Computed values

Ru₄Al₅Ge (space group Cmmm)
functional: r2SCAN
average distance between Ge and its 14 nearest neighbours: 2.784 Å